First-principles data

crystal; symmetry; system; method; remark; surface energy [J/m²]
Y2TaIr2PtSb3; I-4m2; (101) surface; DFT (r2SCAN); may be polar; 1.57
Rb2PdP2; Cmcm; (110) surface; r2SCAN+rVV10; -; 0.36
NbZrMnK5O5F6 (110) surface; P-421m, No. 113; -; r2SCAN+U+rVV10; may be polar; 0.84
KPOF5 (1-10) surface; P-1, No. 2; -; r2SCAN+rVV10; -; 0.18